DFT results

compound	symmetry	system	functional	remark	result	measured
lithium hydride	Fm-3m, No. 225	-	PET-OMAD-S (machine-learned potential)	-	B0 37 GPa	bulk modulus = 31.3 GPa (single crystal, 298 K, natural Li isotopes, adiabatic)
LaAuGa	P6₃/mmc, No. 194	-	PET-OMat-S (machine-learned potential)	-	enthalpy of formation -0.78 eV per atom	-
In4As3Sb	P3m1	-	PBEsol	without LO-TO splitting	highest Γ-point phonon frequency 213 1/cm	-
MgCaO₂	R-3m, No. 166	-	HSE06@PBE	-	calculated energy band gap 6.20 eV	-
AlB2-type HfB2	P6/mmm	at 10 GPa	r2SCAN	-	bulk resistivity at room temperature 4.3 μΩ-cm	HfB2 (P6/mmm) at ambient pressure: resistivity = 10 μΩ cm
fluorite-type PtGa₂	-	+1.12% shear strain between [110] and [001]	PET-OMat-S (machine-learned potential)	-	min. optical phonon freq. at Γ (imag. as negative) 148.6 1/cm	-
hexagonal WC	P-6m2	-	PBEsol	-	c-axis resistivity scaling figure of merit (ρ0λ) 27.87 10⁻¹⁶ Ω m²	-
ordered Ge₀.₇₅Si₀.₂₅	P-4m2, No. 115	-1.5% biaxial strain in the (001) plane	Tersoff (force field)	-	strain energy 4.877 meV per atom; average in-plane stress (tensile positive) -2.408 GPa	-
TiCd	P4/nmm	+1% biaxial strain in the (001) plane	vdW-DF-C09	doubtful	strain energy 1.806 meV per atom	-
ordered AlP₀.₅Sb₀.₅	P-4m2, No. 115	-	PBE	-	electron effective mass m* 0.19 m₀	-
ordered In₀.₅Al₀.₅P₀.₇₅As₀.₂₅	P3m1, No. 156	-	PBEsol	without LO-TO splitting	highest Γ-point phonon frequency 428 1/cm	-
ordered GeS₀.₅Te₀.₅	R3m, No. 160	+0.75% biaxial strain in the (0001) plane	rev-vdW-DF2	-	strain energy 0.824 meV per atom; average in-plane stress (tensile positive) 0.726 GPa	-
Zr2HfCN2	P-3m1	-	SevenNet-0 (machine-learned potential)	without LO-TO splitting	highest Γ-point phonon frequency 530 1/cm	-
B4As3N	P-43m	-	PBEsol	-	crystallographic density Dx 5.127 g cm⁻³; nearest-neighbor distance averaged over all atoms 1.834 Å; lattice parameter along the a axis 4.504 Å; mean interatomic distance between nitrogen and its 4 nearest neighbouring atoms 1.709 Å; mean interatomic distance between arsenic and its 4 nearest neighbouring atoms 2.043 Å	-
cadmium sulphide	P6₃/mmc, No. 194	-	PET-OMat-S (machine-learned potential)	-	energy difference ΔE with respect to the wurtzite phase 179.5 meV per atom	-
aluminum arsenide	-	at 1.5 GPa	HSE06	-	calculated energy band gap 2.10 eV	AlAs (zincblende, F-43m) at ambient pressure: band gap = 2.15 eV (298 K)